At the r²SCAN+rVV10 level, monolayer WS2 on CoSi2(111) shows an unrelaxed work of separation W_sep of 0.361 J m⁻², a vertical separation dz at the interface of 3.19 Å, a contact work function of 5.23 eV and a change in vacuum level upon adsorption of the 2D material of -0.106 eV.
According to r²SCAN+rVV10 with HSE06 band edges, F-43m GaP(100) on P63mc MgTe(11-20) has a hole barrier from GaP into MgTe of 0.609 eV and an electron barrier from MgTe into GaP of -0.291 eV.